Ni3Al2 (Fdd2), (100) surface, 4.2 Å film by MACE-MPA-0 (machine-learned potential) → surface energy per unit area 1.87 J/m²
Fe$_{13}$Si$_{2}$ (100) (C2/m), film thickness 11.3 Å by DFT (r2SCAN) (remark: doubtful) → surface energy per unit area 2.38 J/m²
Sc$_{2}$CoSi$_{2}$ (100) (P4/mbm), film thickness 12.2 Å by DFT (PBEsol) → surface energy per unit area 1.95 J/m²
ThCrS$_{3}$ (001) (Pnma), film thickness 11.7 Å by DFT (r2SCAN) (remark: not the ground state; doubtful) → surface energy per unit area 0.89 J/m²
vanadium aluminium carbide (11$\bar{2}$0) (R3m), film thickness 8.6 Å by r2SCAN+D3(BJ)-ATM → surface energy per unit area 3.26 J/m²
Pb4S3Se (P21/m), (010) surface, 6.3 Å film by DFT (PBEsol) → surface energy per unit area 0.53 J/m²
Sr2NiCu3Si2 (P3m1), (11-20) surface, 10.2 Å film by MACE-MPA-0 (machine-learned potential) → surface energy per unit area 1.01 J/m²
hexagonal triberyllium dinitride (10$\bar{1}$0), film thickness 7.4 Å by BLYP (remark: doubtful: it includes the strain energy of another functional's geometry) → surface energy per unit area 1.34 J/m²